Calculated properties

## amorphous indium zinc oxide with an atomic In:Zn ratio of 5:1, O atom (bonded to 3 In and 1 Zn; 3.03 Å from the defect) at an O vacancy holding two H (charge 0; as two H on metals; the missing O was bonded to 3 In; nearest metals In at 1.8 Å, In at 2.3 Å, In at 2.4 Å, In at 3.1 Å and In at 3.3 Å)
r2SCAN meta-GGA results
remark: such values missed their lab check; a learned potential made the glass
C_Q(¹⁷O): 1.98 MHz
EFG asymmetry parameter η: 0.87

## reaction Sc(Me-amd)3* + H* → Sc(Me-amd)2* + HMe-amd* on Sc/Si-terminated ScSi(010) (axes c < a < b), HMe-amd: N,N'-dimethylacetamidine, Me-amd: N,N'-dimethylacetamidinate
rev-vdW-DF2 results
remark: the saddle is only one stage's, and another may be higher; DFT didn't follow the whole path
stretched Sc-N bond length in the TS geometry (bond breaking): 2.26 Å
forming N-H bond distance at the TS: 1.37 Å
ν$_{imag}$ of the transition state (magnitude, slab frozen): 1061 cm-1
Bader charge on the adsorbate in the transition state (net): -1.01 e
ZPE correction to E$_a$,fwd: -0.03 eV

## hydroxylated α-Al$_2$O$_3$(0001) surface with 15.3 bridging OH groups per nm², C atom (in C4H10AlO; bonded to 3 H and C; one of 2 alike) of the adsorbed product of the step O-H* + AlMe2(OiPr) → O-AlMe(OiPr)* + CH4, areal coverage of 0.73 per square nanometer
r2SCAN+rVV10 results
remark: the product may have lower forms
vertical position with respect to the top non-H surface atom prior to adsorption: 3.9 Å

## reaction [Hf(H$_3$SiO$_4$)(OH)(H$_2$O)$_5$]²⁺ ⇌ [Hf(H$_3$SiO$_4$)(OH)$_2$(H$_2$O)$_3$]⁺ + H$_2$O + H⁺ in aqueous solution, ligand, in any protonation state: silicate
ωB97M-V/SMD//B3LYP-D4 with 12 explicit outer waters plus a DLPNO-CCSD(T) correction found without them results
remark: the same calculation in ωB97M-V/SMD missed its lab check; the method's mean absolute error on like measurements is 1.9 log units
negative base-10 logarithm of the acid dissociation constant at 25 °C: -1.0